Simulation summary

Calculations on the elementary step (CH₃)₂NNH₂* → N(CH₃)₂* + NH₂* on Rh(111) at an Cl precoverage of 6.0 nm⁻² (A = 1.01 nm²) with optB88-vdW//rev-vdW-DF2 (remark: the same calculation in rev-vdW-DF2 missed its lab check on clean surfaces' barriers; the layer rearranges into a higher form than its reference, and a lower one may exist) yield a forward activation barrier from the adsorbed reactant of 0.74 eV and a transition-state destabilisation relative to the clean surface, both energies referenced to the gas (positive = less stable) of 0.44 eV.

With r2SCAN+rVV10//rev-vdW-DF2, we obtain for the reaction Ni(iPr-amd)2* → Ni(CH3CH(CH2)NC(CH3)NCH(CH3)CH3)(iPr-amd)* + H* on Ni/Si-terminated NiSi(010) (axes b < a < c) (iPr-amd: N,N'-diisopropylacetamidinate) (remark: the same calculation in rev-vdW-DF2 missed its lab check; the surface itself rearranges) a forward activation barrier from the adsorbed reactant of 1.25 eV and an apparent activation energy relative to the gas-phase reactant of -2.85 eV.

With RPBE//rev-vdW-DF2, we obtain for the reaction cyclo[CCCH2CHCCCHCH]* → CCH2CHCCCHCHC* on Ir(100) a forward activation barrier from the adsorbed reactant of 1.22 eV.

Calculations on the reaction Al(CH3)3* → Al(CH3)2* + CH3* on Al/Sc-terminated Al3Sc(111) precovered with 2.5 acac per nm² (2.03 nm² cell, acac: acetylacetonate) with RPBE//rev-vdW-DF2 (remark: the layer rearranges into a higher form than its reference, and a lower one may exist; the reactant is unbound in this method, so this means little) yield a forward activation barrier from the adsorbed reactant of 0.69 eV.

With optB88-vdW//rev-vdW-DF2, we obtain for the elementary step SiH(CH₃)₃* → SiH(CH₃)₂* + CH₃* on Mo(110) at an Cl precoverage of 8.0 nm⁻² (A = 1.12 nm²) (remark: the same calculation in rev-vdW-DF2 missed its lab check on clean surfaces' barriers; the barrier may be too high, as the path starts above the reactants' lowest state; the layer rearranges into a higher form than its reference, and a lower one may exist) a forward activation barrier from the adsorbed reactant of 2.58 eV, an apparent activation energy relative to the gas-phase reactant of 2.08 eV and a transition-state destabilisation relative to the clean surface, both energies referenced to the gas (positive = less stable) of 1.69 eV.

Calculations on the reaction CH3* → CH2* + H* on Si-terminated CoSi2(111) precovered with 5.4 CH3 per nm² (1.12 nm² cell) with r2SCAN+rVV10//rev-vdW-DF2 (remark: the same calculation in rev-vdW-DF2 missed its lab check on clean surfaces' barriers; the surface itself rearranges; the layer rearranges into a lower form than its reference; counts from the reactant's rearranged layer) yield a forward activation barrier from the adsorbed reactant of 1.16 eV.

With optB88-vdW//rev-vdW-DF2, we obtain for the surface reaction CH₂CCH_ads → CH₂C_ads + CH_ads at the Al/Ru-terminated (110) surface of RuAl (remark: the same calculation in rev-vdW-DF2 missed its lab check) a forward activation barrier from the adsorbed reactant of 0.91 eV.

Calculations on the dissociation of adsorbed SiFI₃ into adsorbed SiFI₂ and I on Mo/Si-terminated tetragonal MoSi₂(110) with r2SCAN+rVV10//rev-vdW-DF2 (remark: the same calculation in rev-vdW-DF2 missed its lab check; it probably has a faster way to split) yield a forward activation barrier from the adsorbed reactant of 0.33 eV and an apparent activation energy relative to the gas-phase reactant of -2.69 eV.

Calculations on the reaction Ti(N(CH3)2)2Cl2* → Ti(N(CH3)2)2Cl* + Cl* on Si-terminated C54-TiSi2(111) precovered with 8.8 Si per nm² (1.36 nm² cell) with r2SCAN+rVV10//rev-vdW-DF2 (remark: the same calculation in rev-vdW-DF2 missed its lab check on clean surfaces' barriers; DFT didn't follow the whole path) yield a forward activation barrier from the adsorbed reactant of 0.72 eV and an apparent activation energy relative to the gas-phase reactant of -0.28 eV.

Calculations on HI decomposition (HI* → H* + I*) over Cl-modified Ru(0001) with 6.9 Cl adatoms per nm² (A = 1.02 nm²) with r2SCAN+rVV10//rev-vdW-DF2 (remark: the same calculation in rev-vdW-DF2 missed its lab check on clean surfaces' barriers) yield a forward activation barrier from the adsorbed reactant of 0.20 eV and a reverse activation barrier from the separately adsorbed products of 1.56 eV.

Calculations on dissociative loss of I from Al(N(CH₃)₂)3I* to Al(N(CH₃)₂)3* + I* on Al-terminated ZrAl₃(110) of D0₂₃ type with RPBE//rev-vdW-DF2 yield a forward activation barrier from the adsorbed reactant of 0.64 eV.

Calculations on the reaction Ni(dmap)* → Ni* + dmap* on Al-terminated NiAl(100) (dmap: 1-dimethylamino-2-propoxide) with optB88-vdW//rev-vdW-DF2 (remark: the same calculation in rev-vdW-DF2 missed its lab check) yield a forward activation barrier from the adsorbed reactant of 0.62 eV.